Computed values

With DD-RSH-CAM, we obtain for a tungsten atom occupying a zirconium lattice site in HZO (P-1, #2) (ordered phase of the alloy) a d$_{NN}$(W–O) at q = +2 of 1.84 Å, a distance of the W atom from the lattice site, charge +2 of 0.04 Å, a d$_{NN}$(W–O) at q = +1 of 1.91 Å, a distance of the W atom from the lattice site, charge +1 of 0.04 Å, a d$_{NN}$(W–O) at q = 0 of 2.02 Å and a distance of the W atom from the lattice site, charge 0 of 0.05 Å.
Calculations on a tungsten atom occupying a zirconium lattice site in zirconia (Pca2$_1$, #29) with DFT (r2SCAN) yield a d$_{NN}$(W–O) at q = 0 of 2.04 Å, a distance of the W atom from the lattice site, charge 0 of 0.06 Å, a d$_{NN}$(W–O) at q = -1 of 2.07 Å, a distance of the W atom from the lattice site, charge -1 of 0.32 Å, a d$_{NN}$(W–O) at q = -3 of 2.03 Å and a distance of the W atom from the lattice site, charge -3 of 0.74 Å.